Calculated properties

Compound, Case, Method, Remark, Energy change of the overall reaction per etched atom [eV]
amorphous ZrF₄, "reaction Zr* + 4 F* + pyridine(g) → Zr vacancy + ZrF4(py)(g) (py = pyridine) at a top Zr atom (originally bonded to 6 F), lateral cell area of 1.39 nm²", r2SCAN+rVV10, not checked against measurements; one site of one small amorphous model, 1.84